DFT results

When tetragonal Ti₂CoAl₃ intermetallic (#99) (7.5 GPa) is calculated with GGA-PBEsol, the change in volume is -5.125 %.
When trigonal NiZnGa₂ intermetallic (#164) (4 GPa) is calculated with GGA-PBEsol, the change in volume is -3.993 %.
We ran GGA-PBE on HfTaC2 (P4/mmm) (at 15 GPa) and found that its change in volume is -4.708 %.
When hexagonal indium gallium aluminum sulfide In₂GaAlS₆ (#187) (1 GPa) is calculated with GGA-PBEsol, the change in volume is -1.141 %.
We ran GGA-PBEsol on rhombohedral magnesium zinc oxide MgZn₄O₅ (#160) (5 GPa) and found that its change in volume is -3.264 %.
When trigonal Ag₃Bi₂SbS₆ (#164) (3 GPa) is calculated with GGA-PBE, the change in volume is -4.255 %.
When trigonal magnesium cadmium zinc oxide Mg₂CdZnO₄ (#156) (6 GPa) is calculated with DFT-LDA, the change in volume is -4.117 %.
We ran GGA-PBE on TiNb (R-3m) (at 10 GPa) and found that its change in volume is -6.334 %.
When WCrP2Cl2 (P-6m2) (at 0.5 GPa) is calculated with rev-vdW-DF2, the change in volume is -0.872 %.
When trigonal lanthanum scandium oxide LaScO₃ (#156) (16 GPa) is calculated with r2SCAN meta-GGA, the change in volume is -9.620 %.
When rhombohedral MgZnNBr (#160) (1.5 GPa) is calculated with r²SCAN+D3(BJ), the change in volume is -1.817 %.
When hexagonal Cu₃PSb (#187) (5 GPa) is calculated with GGA-PBEsol, the change in volume is -5.029 %.
When trigonal titanium tungsten carbide TiWC (#156) (10 GPa) is calculated with GGA-PBEsol, the change in volume is -3.538 %.
We ran GGA-PBE on trigonal lanthanum bismuth scandium oxide LaBiSc₂O₆ (#156) (5 GPa) and found that its change in volume is -4.357 %.
When tetragonal Li₂BiSbO₆ (#83) (3 GPa) is calculated with GGA-PBE, the change in volume is -2.440 %.
When rhombohedral In₂PI (#160) (1 GPa) is calculated with PBE+D3(BJ), the change in volume is -4.187 %.
When rhombohedral gallium vanadium germanide GaVGe₂ (#160) (3 GPa) is calculated with PBE+D3(BJ), the change in volume is -3.156 %.
We ran GGA-PBEsol on trigonal magnesium tin nitride MgSnN₂ (#156) (8 GPa) and found that its change in volume is -5.593 %.
When InVCSn (P3m1) (at 2 GPa) is calculated with GGA-PBE, the change in volume is -3.434 %.
When rhombohedral Bi (#166) (4.5 GPa) is calculated with GGA-PBE, the change in volume is -10.48 %.
When tetragonal strontium lead titanium oxide SrPbTi₂O₆ (#123) (3 GPa) is calculated with r2SCAN meta-GGA, the change in volume is -1.508 %.
When trigonal niobium tungsten molybdenum sulfide NbW₂MoS₈ (#156) (2 GPa) is calculated with PBE+D3(BJ), the change in volume is -3.253 %.
When AgCu2Sn (R-3m) (at 3 GPa) is calculated with r2SCAN meta-GGA, the change in volume is -2.538 %.
When PbZnTe2 (P-6m2) (at 0.5 GPa) is calculated with PBE+D3(BJ), the change in volume is -2.853 %.
When tetragonal lead titanium tin oxide Pb₂TiSnO₆ (#107) (6 GPa) is calculated with GGA-PBE, the change in volume is -13.44 %.
We ran r2SCAN meta-GGA on trigonal Pd₄Au₃Ag₂In₃ intermetallic (#164) (3 GPa) and found that its change in volume is -2.116 %.
We ran DFT-LDA on tetragonal Ni (#139) (4 GPa) and found that its change in volume is -1.564 %.
We ran r2SCAN meta-GGA on PbCdSeTe (R3m) (at 6 GPa) and found that its change in volume is -8.686 %.
We ran PBE+D3(BJ) on hexagonal WAsI (#187) (4 GPa) and found that its change in volume is -4.300 %.
When trigonal Lu₂Bi₂AsCl (#156) (1 GPa) is calculated with r²SCAN+D3(BJ), the change in volume is -2.841 %.
We ran GGA-PBEsol on tetragonal hafnium titanium nitride HfTiN₂ (#123) (2 GPa) and found that its change in volume is -0.677 %.
When tetragonal BeCdSi₂P₄ (#82) (12 GPa) is calculated with GGA-PBE, the change in volume is -10.74 %.